DFT results

Q: What does r²SCAN give for a (110) film of TaNbWMo (about 9 Å thick)?
A: The work function Φ is 4.7 eV.

Task: estimate the r²SCAN result for Mg₈Rh₂Au(001) surface (C2/m, No. 12) (t_film = 18.5 Å).
Answer: avg. NN distance rNN 2.679 angstrom, film thickness t from the outermost nuclear positions 17.95 angstrom and minimum atomic pair distance r_min 2.505 angstrom

Task: estimate the PET-OMat-S+D3(BJ) (machine-learned potential) result for a neutral Se antisite on the S site (SeS) in Zn₄SSe₂Te (I-4, No. 82) (32-site supercell, all Δμ = 0 relative to the elemental phases).
Answer: energy of formation 0.4 eV

Task: estimate the PBEsol result for Fr₃HBrF (C2/m, No. 12) (remark: doubtful: the cell and its end members may not have kept one structure).
Answer: mixing energy relative to Fr₃HF₂ and Fr₃HBr₂ in the P-3m1 structure 46.86 meV/atom

Q: What does r²SCAN give for a neutral Ni-on-Cu antisite (4-fold site) in Sr2Cu3NiAs4 (P-4m2) (30-atom cell)?
A: The electronic DOS in a window of about ±0.4 eV centered on the Fermi energy is 0.450 states/eV per atom.

Task: estimate the rev-vdW-DF2 result for Mo2VReTe8 (Imm2).
Answer: formation energy per atom -0.2 eV per atom

Task: estimate the PBEsol result for Co₂AuCu₃Sn₆ (P312, No. 149) (remark: without LO-TO splitting).
Answer: highest optical phonon frequency at Γ 268 1/cm

Task: estimate the r2SCAN+rVV10 result for a neutral interstitial O atom (Oᵢ) in In₃Ga₅Se₄S₄ (P1, No. 1) (32-atom host supercell).
Answer: calculated widest gap in the density of states around EF 1.371 eV and calculated energy separation between the highest filled and lowest empty states 1.371 eV

Q: What does mTASK give for a Fe-on-Mo substitution (FeMo) (site 3 of 3) in WMo₃S₆Te₂ (P3m1, No. 156) (dopant: Fe, 8.33%) (remark: doubtful: the moment doesn't fit the electron count, so bands are partly filled on this k-mesh)?
A: The calculated energy separation between the highest filled and lowest empty states is 0.000 eV.

Task: estimate the LDA result for MgY₂AlN (P4/mmm, No. 123).
Answer: electronic DOS in a window of about ±0.4 eV centered on the Fermi energy 0.272 states/eV per atom

Task: estimate the PBEsol+DMFT result for a substitutional Y impurity at the Mn site in AlB2-type MnB$_2$ (1 in 8).
Answer: largest persistent d-electron local moment in the paramagnet 2.372 μ_B and max. instantaneous d moment 2.906 μ_B

Q: What does r²SCAN give for substitutional Co (CoCu) in copper (Cu) (dopant: Co, 12.5%) (remark: doubtful: the k-mesh, or the interpolation on it, may be too coarse)?
A: The electronic DOS in a window of about ±0.4 eV centered on the Fermi energy is 0.352 states/eV per atom.

Q: What does LDA give for the (110) surface of Nb2WMo (Fm-3m) (6.8 Å film)?
A: The electronic DOS in a window of about ±0.2 eV centered on the Fermi energy is 1.125 states/eV per atom.

Task: estimate the r2SCAN+SOC result for a neutral F interstitial in Cd4SSe3 (Pmm2) (32-atom cell, from the pure elements) (remark: doubtful: it includes the strain energy of another functional's geometry).
Answer: energy of formation -1.9 eV

Q: What does r²SCAN give for the (11-20) surface of TiNb2N3 (P-6m2) (5.8 Å film)?
A: The surface energy is 2.9 J m-2.

Task: estimate the r²SCAN result for LiMgPdSn(110) surface (F-43m, No. 216) (t_film = 9.1 Å).
Answer: electronic DOS in a window of about ±0.2 eV centered on the Fermi energy 0.317 states/eV per atom

Q: What does LDA give for the (010) surface of UAg2Tl2Se4 (C2/m) (6.3 Å film)?
A: The magnetic moment per atom is 0.0 μ_B/atom.

Experiment gives Fe0.9Ge0.1 (α solid solution, Im-3m) a density of 7.97 g/cm³ (heat treated at 1000 C).
Task: estimate the r²SCAN result for Fe9Ge (C2/m).
Answer: a-axis length 12.20 angstrom, b 4.039 angstrom, lattice parameter c 4.972 angstrom, ρ 8.110 g/cm³, avg. NN distance rNN 2.465 angstrom and conventional unit-cell parameter β 105.9 °

Task: estimate the r2SCAN+SOC result for Hf₂Ta₂V₃C₇ (R3m, No. 160).
Answer: electronic DOS in a window of about ±0.4 eV centered on the Fermi energy 0.358 states/eV per atom

Task: estimate the r²SCAN result for In₂BiTe(001) surface (Cmcm, No. 63) (t_film = 6.1 Å).
Answer: work function Φ 4.6 eV

Q: What does mBEEF give for a Cl-on-S substitution (ClS) (4-fold site) in LaScNiS₃ (P2₁/m, No. 11) (site fraction 1/12) (remark: doubtful: it includes the strain energy of another functional's geometry)?
A: The substitution energy E_sub is 0.4 eV.

Task: estimate the HSE06 result for a neutral C interstitial in LuFe4Al8 (I4/mmm) (26-atom cell, from the pure elements) (remark: doubtful: it includes the strain energy of another functional's geometry).
Answer: energy of formation 2.7 eV

Q: What does LDA give for an O-on-B substitution (OB) in chromium tetraboride (CrB₄) (Immm, No. 71) (site fraction 1/24)?
A: The electronic DOS in a window of about ±0.4 eV centered on the Fermi energy is 0.235 states/eV per atom.

Q: What does MACE-MPA-0 (machine-learned potential) give for Sc6Zr3SO2 (C2/m)?
A: The B0 is 93 GPa.

Q: What does HSE06 give for Pb₄SnSe₅(100) surface (Immm, No. 71) (t_film = 8.6 Å)?
A: The calculated E_gap is 1.5 eV.

Q: What does HISS give for Hf₄Mn₃Ir (Pmmm, No. 47) (remark: doubtful: the cells may be in different spin or electronic states, so their differences needn't come from the stated change)?
A: The magnetic moment per atom is 0.1 μ_B/atom.

Task: estimate the r²SCAN result for an O-on-N substitution (ON) (site 7 of 8) in ordered In₀.₁₂₅Ga₀.₈₇₅N (Pm, No. 6) (site fraction 1/16).
Answer: calculated widest gap in the density of states around EF 1.248 eV and calculated energy separation between the highest filled and lowest empty states 0.000 eV

Q: What does HISS+SOC give for Cs₂SiH₆(110) surface (Fm-3m, No. 225) (t_film = 8.9 Å)?
A: The calculated E_gap is 3.6 eV.

Q: What does HSE06 give for the (10-11) surface of RaSb2O6 (P-31m) (11.0 Å film)?
A: The ionisation energy is 7.8 eV.

Task: estimate the r2SCAN+SOC result for Y₄Au₃Al (Pmm2, No. 25).
Answer: electronic DOS in a window of about ±0.4 eV centered on the Fermi energy 0.730 states/eV per atom

Task: estimate the PBEsol result for the (100) surface of ZrTa2WC4 (I-4m2) (11.2 Å film).
Answer: work function Φ 3.5 eV

Task: estimate the r²SCAN result for La₂YIn₃Te₆ (C2/m, No. 12).
Answer: calculated widest gap in the density of states around EF 0.545 eV and calculated energy separation between the highest filled and lowest empty states 0.545 eV